{"formula": "O3 S1 Sn1", "sg": "P2_1/m, no. 11", "case": "constrained to the PbSO3 lattice", "xc": "r2SCAN", "mean distance to the nearest neighbour [Å]": 1.683, "mean distance from the Sn site to its 9 nearest neighbours [Å]": 2.785}